Calculated properties

r²SCAN run on PtSn3S8 (space group P2/m) finished: logarithmic average phonon frequency ω_log at a doping of 0.05 electrons per atom in r2SCAN = 19.8 meV